Simulation summary

Formula & Symmetry & System & Theory & Remark & Result \\
\hline
amorphous Ga2O3 & - & Ga atom (bonded to 4 O at 1.80 to 1.92 Å), defect-free, quenched sample 5 & HSE06 on r2SCAN geometries & such values missed their lab check; a learned potential made the glass & ⁷¹Ga NMR quadrupolar coupling parameter C_Q 28.7 MHz \\
3C-SiC & F-43m & Li on Si's site, charge -1, 2 unpaired electrons, no free-carrier scattering & HSE06 (partly with r2SCAN force constants) + T-matrix and Boltzmann transport & the same calculation in r2SCAN missed its lab check on dopants that give free carriers; the defect's scattering is probably a little low; leaves out scattering by the defect's spin or reorientation; may not be converged in the phonon mesh; rough, as its electronic state depends on the k-points & defect concentration at which κ$_{latt}$(300 K) is 10% below its defect-free value 4.8e+18 per cm³; defect concentration at which κ$_{latt}$(300 K) is 50% below its defect-free value 7.3e+19 per cm³ \\
amorphous ternary oxide containing gallium and zinc in a mole ratio of 1 to 2 & - & Zn atom (bonded to 4 O at 1.90 to 2.15 Å), defect-free, quenched sample 7 & HSE06 on r2SCAN geometries & such values missed their lab check; a learned potential made the glass & ⁶⁷Zn C_Q -23.9 MHz \\
baddeleyite-type hafnium oxide & - & pair made of a substitutional tungsten impurity at the hafnium site and a vacant oxygen site, charge -2, spin 1, on the O site with 3 Hf at a mean 2.08 Å, about C1 symmetry, nucleus: O with 2 Hf at 2.03 to 2.14 Å and 1 W at 2.06 Å, 2.06 Å from the atom with the most spin & hybrid DFT (HSE06) & the ground state is unsure & ¹⁷O Fermi contact term 0.30 MHz; ¹⁷O anisotropic hfi parameter (A∥ − a)/2 3.22 MHz; quadrupolar coupling constant χ of oxygen-17 -2.23 MHz; η$_{EFG}$ 0.59; atomic spin population (Voronoi partitioning) 0.119 electrons; local p-channel spin population (PAW-sphere projection) 0.035 electrons \\
amorphous In-Ga oxide (In:Ga = 1:2) & - & hydroxyl's H at interstitial H (charge -1; with two electrons trapped on metals) & LAK on r2SCAN geometries & such values missed their lab check, which had only other elements; a learned potential made the glass; some sites may ionize in a larger cell; some sites aren't minima in HSE06; most sites include a lasting rearrangement of the glass; most sites are probably less stable than at charge +1 & mean magnitude of the ²H quadrupolar coupling constant C_Q over 33 sites 0.232 MHz; min. absolute ²H QCC (C_Q, 33 sites) 0.054 MHz; highest absolute value of C_Q(²H) across 33 sites 0.293 MHz; 1σ width of the distribution of ²H quadrupolar coupling (C_Q) magnitudes over 33 sites 0.049 MHz; average absolute quadrupolar coupling constant C_Q of H-2, 6 sites with its O bonded to 2 Ga 0.205 MHz; average absolute quadrupolar coupling constant C_Q of H-2, 4 sites with its O bonded to 2 In 0.248 MHz \\
θ-Al2O3 & C2/m & vacancy of O next to interstitial H, charge 0, spin 1/2, on the O site with 3 Al at a mean 1.79 Å, about Cs symmetry, nucleus: O with 4 Al at 1.80 to 1.99 Å, 1.8 Å from the atom with the most spin, mean of 2 alike & r2SCAN on HSE06 geometries & this charge is never the stable one; in a test radical the isotropic part was over 25% off the all-electron value & ¹⁷O Fermi contact term -47.7 MHz; ¹⁷O anisotropic hfi parameter (A∥ − a)/2 -5.55 MHz \\
SiHI$_{2}$ on Si-terminated NbSi$_{2}$(10$\bar{1}$2) with 9.1 Cl atoms per nm² preadsorbed & - & 1.53 nm² cell & rev-vdW-DF2 & this method missed its lab check on clean surfaces; the surface itself rearranges; the layer rearranges into a higher form than its reference, and a lower one may exist; an adsorbed state may be short-lived; the layer has a lower arrangement that the search missed; the search may have missed a lower arrangement of the layer; may include a further rebuilding of the surface & ΔΔE_ads vs. clean surface (positive = weaker binding) 1.11 eV \\
fluorite calcium fluoride & - & migration of the hafnium interstitial, path: the lowest for long-range travel, charge +2 & DFT (r2SCAN) & a rival form or path lies close; the supercell may bias an open shell's anisotropy; not checked against measurements & lowest principal value of the elastic dipole difference, saddle point minus orientation-averaged ground state (positive = expansive) -1.4 eV; middle principal value of the elastic dipole difference between the transition state and the orientational average of the ground state, positive for expansion 8.0 eV; largest principal value of the saddle-point elastic dipole tensor relative to the orientationally averaged ground-state dipole tensor (positive for lattice expansion) 12.1 eV \\
amorphous mixed oxide of indium, gallium and zinc in the atomic proportions 2:1:3 & - & O atom (bonded to 1 In, 1 Ga and 1 Zn; 3.45 Å from the defect) at an O vacancy holding one H (charge -1; as H on metal; the missing O was bonded to 2 In, 1 Ga and 1 Zn; nearest metals In at 1.8 Å, In at 2.2 Å, Ga at 2.4 Å, Zn at 2.8 Å and Zn at 3.4 Å) & HSE06 on r2SCAN geometries & such values missed their lab check; a learned potential made the glass; it may ionize in a larger cell; metals trap two of the electrons, and in HSE06 such forms are almost never as stable as charge +1; includes a lasting rearrangement of the glass & ¹⁷O QCC (C_Q) 5.52 MHz \\
PtMg$_{3}$ & P6$_{3}$cm, no. 185 & r2SCAN structure & r2SCAN + Boltzmann transport with a constant relaxation time & this method missed its lab check on Hall coefficients for a constant mean free path; may not be converged & weak-field ordinary Hall coefficient at 295 K with the magnetic field along the a axis 3.83 ×10⁻¹⁰ m³/C; initial slope dρ_H/dB of the ordinary Hall resistivity at 295 K for B ∥ c (negative if electron-like) 0.734 ×10⁻¹⁰ m³/C; orientationally averaged weak-field ordinary Hall coefficient at 295 K 2.80 ×10⁻¹⁰ m³/C \\
amorphous ternary oxide containing gallium and zinc in a mole ratio of 5 to 1 & - & Zn atom (bonded to 4 O and 1 H; to 4 O without the defect; 1.74 Å from the defect) at interstitial H (charge -1; as H on metal; nearest metals Ga at 1.7 Å, Zn at 1.7 Å, Ga at 3.0 Å, Ga at 3.1 Å and Ga at 3.2 Å) & HSE06 on r2SCAN geometries & such values missed their lab check; a learned potential made the glass; usually not the lowest form at this charge; includes a lasting rearrangement of the glass & ⁶⁷Zn C_Q -17.3 MHz \\
one Br atom on isolated single-layer h-BN with a tetravacancy of one N and its three neighbours, functionalized with 6 H atoms, one on each rim atom & - & at the transition state for passing through & RPBE-D3(0) on r2SCAN+rVV10 geometries & - & total spin moment M$_{s}$ 1 μB \\
amorphous ternary oxide containing indium and gallium in a mole ratio of 1 to 5 & - & Ga atom (bonded to 4 O; 2.06 Å from the defect) at an O vacancy holding one H (charge +1; as H on metal; the missing O was bonded to 1 In and 2 Ga; nearest metals Ga at 1.9 Å, Ga at 2.1 Å, In at 2.2 Å, Ga at 3.6 Å and Ga at 3.6 Å) & DFT (r2SCAN) & such values missed their lab check; a learned potential made the glass; the sign means little, as η is near 1 & ⁷¹Ga NMR quadrupolar coupling parameter C_Q -23.1 MHz; quadrupolar asymmetry 0.96 \\
low-cristobalite SiO$_{2}$(101) (single-silanol coverage: 4.9 nm⁻²) & - & band of the rock of CH3 bonded to Al (the higher in wavenumber of 2 such; 3 modes per cell) at the reacting site after the step O-SiMe3* + [AlMe2(OiPr)]2 → O-Al2Me3(OiPr)2* + SiMe4 (earlier: SiMe3(NMe2) binds at O-H and loses NMe2 as HNMe2), 1.6 nm² cell & rev-vdW-DF2 & not checked against measurements; the product may have lower forms; less sure, as it couples to atoms that were held & surface-normal component of the infrared intensity per cell 100 km/mol \\
HfO2 on Si(001) & - & O atom (bonded to 1 H at 0.96 Å and 2 Hf at 2.11 to 2.19 Å; bonded to the added H; 2.3 Å into the amorphous HfO2 from the interface) at an O vacancy with added 2 H (charge +2; 1.4 Å into the amorphous HfO2 from the interface) in a stack & PBEsol ΔSCF on HSE06 geometries & atoms' shifts narrowly missed their lab check; one small model of the interface; the passivant doesn't stay bonded at the defect & O 1s core-electron binding energy shift (ΔCEBE), zeroed at the interior average of the amorphous HfO$_{2}$ film without the defect 1.79 eV; initial-state contribution to the O 1s core-level shift relative to the mean line position inside defect-free amorphous HfO$_{2}$ 1.30 eV; total minus initial-state O 1s BE shift, both measured from the mean line inside the amorphous HfO$_{2}$ with the defect absent 0.49 eV \\
wurtzite Al$_{0.75}$Sc$_{0.25}$N with substitutional Si (4.17% of cations) and substitutional C (4.17% of anions) & - & stress-free, one quasi-random Al34Sc12Si2C2N46 cell, uniform polarization reversal through the layered hexagonal structure & r2SCAN+rVV10 & - & volume per cation at the transition state 21.39 Å3; ratio of lattice constants c/a at the transition state 1.297; theoretical band gap (at the transition state) 2.21 eV \\
magnesium oxide & Fm$\bar{3}$m, no. 225 & substitutional sodium impurity at the magnesium site & DD-RSH-CAM & - & Na dopant offset from the lattice site at q = +1 0.01 Å \\
otherwise saturated H/Si(110) surface & - & reaction I* + H* → HI(g) (recombinative desorption) at two bonded surface atoms (Si-I and Ge-H), 1.25 nm² cell & transition-state theory on HSE06-D3(BJ)//r2SCAN+rVV10 with a ωB97M-V cluster correction & r2SCAN+rVV10 missed its lab check on barriers; the products lie above the transition state; the saddle may be that of another motion & log10 of the first-order rate constant for barrier crossing in 1/s at 400 °C -6.5; log10 of the first-order rate constant for barrier crossing in 1/s at 600 °C -2.0; log10 of the first-order rate constant for barrier crossing in 1/s at 800 °C 0.9; log10 of the first-order rate constant for barrier crossing in 1/s at 1000 °C 2.9 \\
gaseous WO(NMe2) & - & name: (dimethylamido)oxotungsten & G0W0@ωB97X-D3(BJ)//ωB97X-D3(BJ) & not checked against measurements & binding energy of occupied level 7, counted from the highest, with levels of like energy grouped 11.4 eV; binding energy of occupied level 8, counted from the highest, with levels of like energy grouped 11.8 eV; binding energy of occupied level 9, counted from the highest, with levels of like energy grouped 12.1 eV; binding energy of occupied level 10, counted from the highest, with levels of like energy grouped 12.1 eV; binding energy of occupied level 11, counted from the highest, with levels of like energy grouped 13.0 eV; binding energy of occupied level 12, counted from the highest, with levels of like energy grouped 13.9 eV \\
molybdenum phosphide & P$\bar{6}$m2, no. 187 & vacancy-mediated silver diffusion, on Mo's site, paired with a vacancy of Mo & DFT (r2SCAN) & not checked against measurements; a structure wasn't relaxed in its final electronic state; activation energies built on it missed their lab check & migration energy in the (001) plane 3.89 eV; upper bound on the 3D migration barrier 5.41 eV; highest saddle-point energy for solute jumps, relative to the most stable solute–vacancy pair 0.60 eV \\
oxygen interstitial close to the SiO$_{2}$/Si$_{3}$N$_{4}$ interface & - & 5.8 Å into the amorphous SiO2 from interface 1, bonded to 1 O + 1 Si at charge 0, bonded to 2 Si at charge -2 & TASK & one site in one model; one charge is only metastable; the defect moves or rebonds away from this site; its depth differs with its charge; the same calculation in HSE06 missed its lab check & Fermi level above the amorphous Si$_{3}$N$_{4}$ VBM at which charge states 0 and -2 have equal formation energy -0.34 eV; Fermi level above the amorphous Si$_{3}$N$_{4}$ VBM at which charge states -1 and -2 have equal formation energy -0.98 eV \\
non-crystalline SiC hydrogenated to 42 at.% H (cell formula Si$_{40}$C$_{44}$H$_{60}$) & - & reaction Si-C + HCl → Si-Cl + H-C of one molecule with one Si-C bond, lowest found in a search over such bonds & PBE0-D3(BJ) on r2SCAN+rVV10 geometries & the same calculation in r2SCAN+rVV10 missed its lab check on reaction energies; the glass is a bond-switching model & reaction energy relative to the gas-phase molecule and the pristine glass (negative = exothermic) -1.68 eV \\
Ge-doped tetragonal Hf$_{0.75}$Zr$_{0.25}$O$_{2}$ (P42/nmc) with 6.25% of the cation sites substituted & - & stress-free, one quasi-random Hf23Zr7Ge2O64 cell & DFT (r2SCAN) & the same calculation in r2SCAN+rVV10 missed its lab check & energy above the polar orthorhombic phase (Pca2_1) 11.8 meV per formula unit \\
regular C-C bond with an added F atom near the SiO$_{2}$/polar-face 4H-SiC interface (model 4) & - & 1.1 Å into the 4H-SiC from interface 1, the Si face, (0001), of 4H-SiC against SiO2 & TASK & one site in one model; the passivant doesn't stay bonded at the defect; the defect moves or rebonds away from this site; its depth differs with its charge; the same calculation in HSE06 missed its lab check & (+1/-1) charge transition level above the VBM of 4H-SiC 0.88 eV \\